DFT results

Q: What does r²SCAN+U, with Eu²⁺ and U = 5 eV give for SrEuS2 [#123]?
A: The position of the lowest unoccupied 4f level (r2SCAN+U) is 11.2 eV and the r2SCAN+U energy of the highest occupied 4f state is 0.8 eV.

Q: What does r²SCAN+U, with Eu²⁺ and U = 5 eV give for Eu3Cu2P3 [R-3m]?
A: The position of the lowest unoccupied 4f level (r2SCAN+U) is 9.3 eV and the r2SCAN+U energy of the highest occupied 4f state is -0.7 eV.

Q: What does r²SCAN+U, with Eu²⁺ and U = 5 eV give for PbEuS2 [#123]?
A: The position of the lowest unoccupied 4f level (r2SCAN+U) is 10.1 eV and the r2SCAN+U energy of the highest occupied 4f state is -0.2 eV.

Q: What does r²SCAN+U, with Eu²⁺ and U = 5 eV give for Eu2RhPd [#225]?
A: The position of the lowest unoccupied 4f level (r2SCAN+U) is 9.3 eV and the r2SCAN+U energy of the highest occupied 4f state is -0.8 eV.